DFT results

- otherwise H-covered Si(001)-2×1, band of the bend of GeH bonded to Cl and two Si (the higher in wavenumber of 2 such; one mode per cell) at the reacting site before the step Cl* + H* → HCl(g) (with one atom from each of two neighbouring top atoms that aren't dimerised (GeH-Cl and GeH-H); each site atom also has an outer H), 2.4 nm² cell: PBEsol harmonic wavenumber 652 cm-1
- hydroxylated α-cristobalite SiO₂(101) (single silanols, 4.9 OH/nm²), gain peak (mostly the antisymmetric C-H stretch of CH3 bonded to Si; the higher in wavenumber of 2 such) in the infrared difference spectrum (after less before, reacting groups only, field normal to the surface, 20 cm-1 line width) of the step O-H* + SiMe3Cl → O-SiMe2Cl* + CH4, supercell cross-section 1.6 nm²: r2SCAN+rVV10 (remark: such values missed their lab check in r2SCAN+rVV10; the product may have lower forms) harmonic wavenumber 3120 cm-1
- 4H-SiC, (v_{C}–Hᵢ) defect complex, 4H polytype, charge -1, C1 symmetry, local vibrational mode: the highest of 2, an asymmetric Si-H-Si stretch: PBEsol at r2SCAN's lattice (remark: rough, as the stretch pulls hard on its neighbours) harmonic wavenumber (96-site cell) 1594 cm-1
- β-Si3N4(0001) with 6.0 Cl and 6.0 NH per nm², band of the bend of NH bonded to two Si (mixed with the antisymmetric Si-N stretch of NH bonded to two Si; 9 modes per cell), supercell cross-section 1.5 nm²: r2SCAN+rVV10 (remark: such values missed their lab check in r2SCAN+rVV10) harmonic wavenumber (intensity-weighted mean) 1187 cm-1, harmonic wavenumber with D in place of H 1061 cm-1